r²SCAN on r²SCAN+rVV10 geometries run on bare Mo(110), surface Mo atom (bonded to 10 Mo, and to N of the adsorbate; 0.1 Å above the adsorbate-free surface's top heavy atom) beside the adsorbed product of the step NH3 → NH2* + H* (NH3 dissociates at a bond to H), coverage 0.89 per nm² (remark: the product may have lower forms) finished: Mo Bader charge (ground state) = 0.26 e, Q_Bader of Mo (final state, incl. core-hole charge) = -0.18 e
r²SCAN (VASP) run on Al3Sc [Pm-3m, no. 221], substitutional Mo on the Sc sublattice at an anti-phase boundary on (111), R = 1/2[1-10] finished: QTAIM charge of Mo in the site adjacent to the fault plane = -1.8 e, distance from Mo on the site closest to the fault plane to its nearest Al neighbor = 2.662 Å, Mo off-site displacement (site nearest the fault plane) = 0.14 Å, QTAIM charge of Mo at a site remote from the fault = -1.3 e, d_min(Mo–Al) far from the fault = 2.828 Å, off-center displacement of Mo far from the fault = 0.02 Å